Computed values

When ordered Ba0.5Sr0.5Co2O3 (C2/m, monoclinic) is calculated with r2SCAN, the Sr–neighbour distance averaged over the 8 closest atoms is 2.688 Å and the Ba–neighbour distance averaged over the 8 closest atoms is 2.783 Å.